First-principles data

1. tetragonal LiCuInAlTe4 in I-4: GGA-PBEsol hole mass (harmonic mean over directions) 0.405 m_e, shear modulus (Hill average) 16.15 GPa, Young's modulus (Hill average) 42.62 GPa, elastic constant C11 52.65 GPa, elastic constant C12 32.39 GPa, elastic constant C13 32.04 GPa